Computed values

## AgK4Na3O4 in #121
WC results
ΔE_mix vs. P4/nmm KNaO and P4/nmm KAgO: -1.783 meV per atom